compound, symmetry, case, method, remark, result, experiment
Sr2TiVO6, #123, -, PBEsol+U, -, density of states within about 0.2 eV of the Fermi level 0.195 states/eV per atom; spin polarisation near the Fermi level 100 %; largest spin moment on one atom 1.065 μB, -
rocksalt ZrN, #225, -, LAK, -, density of states within about 0.2 eV of the Fermi level 0.337 states/eV per atom; mean Fermi velocity 10.15 10⁵ m/s; shear modulus (Hill average) 148.6 GPa; Young's modulus (Hill average) 372.2 GPa; elastic constant C11 526.6 GPa; elastic constant C12 112.8 GPa, "shear modulus = 153 GPa (rock salt, average shear modulus), Young's modulus = 510 GPa (fcc), C11 = 471 GPa (rock salt), C12 = 88 GPa (rock salt)"
La2NiZnSb4, #115, at 4 GPa, PBE, -, density of states within about 0.2 eV of the Fermi level 0.315 states/eV per atom, -
CuIn2, #38, at 1 GPa, PBEsol, -, density of states within about 0.2 eV of the Fermi level 0.382 states/eV per atom, -
AuAg3, #59, -2.4% uniaxial strain along [010], PBEsol, -, "density of states within about 0.2 eV of the Fermi level 0.251 states/eV per atom; uniaxial stress, positive in tension -3.175 GPa", -
TaWO4, #65, -, PBE, -, density of states within about 0.2 eV of the Fermi level 0.454 states/eV per atom, -
hcp Hf, #194, "+2% uniaxial strain along [11-20], other dimensions held", PBE, -, "density of states within about 0.2 eV of the Fermi level 0.800 states/eV per atom; mean Fermi velocity 3.994 10⁵ m/s; energy relative to the unstrained cell 4.681 meV/atom; uniaxial stress, positive in tension 3.391 GPa", -
Ga4N, #221, on the lattice of Ni4N, WC, -, density of states within about 0.2 eV of the Fermi level 0.302 states/eV per atom, -
rocksalt AlP, #225, -, r2SCAN, -, density of states within about 0.2 eV of the Fermi level 0.288 states/eV per atom; mean Fermi velocity 6.360 10⁵ m/s, -
Ta2Nb3P5, #166, -, r2SCAN+D3(BJ)-ATM, doubtful, density of states within about 0.2 eV of the Fermi level 0.654 states/eV per atom, -
AuSn, #194, on the lattice of PtSn, PBEsol, -, "density of states within about 0.2 eV of the Fermi level 0.306 states/eV per atom; mean Fermi velocity 11.03 10⁵ m/s; Drude plasma energy (mean over directions) 7.626 eV; Drude plasma energy (in the basal plane) 7.825 eV; Drude plasma energy (along c) 7.210 eV; resistivity times mean free path, ρλ (mean over directions) 10.39 10⁻¹⁶ Ω m²", -
ReSSe, -, sheet, r2SCAN, -, density of states within about 0.2 eV of the Fermi level 0.703 states/eV per atom, -
ZrPdTe2S2, P2/m, on the lattice of PtPdTe2S2, rev-vdW-DF2, -, density of states within about 0.2 eV of the Fermi level 0.285 states/eV per atom, -
BaAlSi, #187, -1.5% biaxial strain in the (0001) plane, PBEsol, -, "density of states within about 0.2 eV of the Fermi level 0.575 states/eV per atom; mean Fermi velocity 4.248 10⁵ m/s; energy relative to the unstrained cell 5.792 meV/atom; mean in-plane stress, positive in tension -2.298 GPa", -
CdSnSTe, #123, -, LDA, -, density of states within about 0.2 eV of the Fermi level 0.174 states/eV per atom; mean Fermi velocity 7.981 10⁵ m/s, -
CoRh, #63, -, RPBE, not the ground state, density of states within about 0.2 eV of the Fermi level 1.161 states/eV per atom; mean Fermi velocity 2.543 10⁵ m/s; spin polarisation near the Fermi level -20.45 %; largest spin moment on one atom 1.951 μB, -
AgTlSe2, #119, -, PBEsol, -, density of states within about 0.2 eV of the Fermi level 0.560 states/eV per atom; mean Fermi velocity 5.633 10⁵ m/s, -
Pd2SeTe, -, "2D sheet, on the lattice of Ni2SeTe", PBE, -, density of states within about 0.2 eV of the Fermi level 0.793 states/eV per atom, -
Si2GeC, Cm, at 8 GPa, PBEsol, -, density of states within about 0.2 eV of the Fermi level 0.163 states/eV per atom, -
RuRhAl2, #123, at 12 GPa, LDA, -, density of states within about 0.2 eV of the Fermi level 0.386 states/eV per atom; mean Fermi velocity 5.746 10⁵ m/s, -
FeS, #194, -, PBEsol, -, density of states within about 0.2 eV of the Fermi level 1.044 states/eV per atom; mean Fermi velocity 2.563 10⁵ m/s, -
LaZn5, #191, -, PBEsol, -, density of states within about 0.2 eV of the Fermi level 0.386 states/eV per atom, -
Pd3Fe, #166, on the lattice of Ni3Fe, revTPSS, -, density of states within about 0.2 eV of the Fermi level 0.878 states/eV per atom; mean Fermi velocity 4.516 10⁵ m/s; spin polarisation near the Fermi level 7.16 %; largest spin moment on one atom 2.464 μB, unstrained Pd3Fe (phase not stated): ordered moment = 3 μB (for Fe)
Zr4TiN5, #166, -, WC, -, density of states within about 0.2 eV of the Fermi level 0.357 states/eV per atom, -